A neutral La vacancy in La2Pt2Au (P4/mbm) (30-atom cell) was studied in r²SCAN, where its average displacement of first-nearest-neighbor atoms away from the defect site equals -0.069 angstrom and its max. displacement of host atoms equals 0.148 angstrom.
K substituting for Sr in SrRuCoAs2 (I-4m2) (1 in 5) was studied in PBEsol, where its N(E) within ~0.4 eV of EF equals 0.430 states/eV per atom.
Within HSE06, a (110)-oriented MnNiSn surface (No. 216) (8.2 Å film) (remark: doubtful) is found to have a spin polarisation near the Fermi level of 5.66 %.
a (10-10)-oriented ReB2-type ruthenium diboride surface (5.0 Å film) was studied in r²SCAN, where its nearest-neighbor distance averaged over all atoms equals 1.865 angstrom, its distance between the top and bottom atomic planes of the slab equals 3.168 angstrom and its shortest interatomic distance d_min equals 1.722 angstrom.
Barium-site strontium (Sr_Ba) in BaTiBi3 (No. 194) (1 in 6) was studied in r²SCAN, where its substitution energy E_sub equals 0.6 eV.
Within r²SCAN, a (100)-oriented CaZn2GaSi surface (No. 119) (4.0 Å film) is found to have a nearest-neighbor distance averaged over all atoms of 2.619 angstrom, a distance between the top and bottom atomic planes of the slab of 2.457 angstrom and a shortest interatomic distance d_min of 2.469 angstrom.
Lead-site copper (Cu_Pb) in galena (lead(II) sulfide) (25% Cu) was studied in r2SCAN+rVV10, where its a equals 5.828 angstrom, its doped-site bond distance d_avg, averaged over the 6 nearest neighbours equals 2.819 angstrom and its atomic volume change ΔΩ/Ω0 equals -5.680 %.
Neutral bismuth on the magnesium site (Bi_Mg) (9-fold site) in Mg6IrBi2 (No. 157) (27-atom cell, from the pure elements) was studied in HSE06 (remark: doubtful: it includes the strain energy of another functional's geometry), where its defect formation energy equals 0.7 eV.